Computed values

HSEsol predicts that tetragonal BaIr8P4 (110) (I4/m) (7.3 Å film) (remark: doubtful: it includes the strain energy of another functional's geometry) has a surface energy σ of 2.2 J/m^2.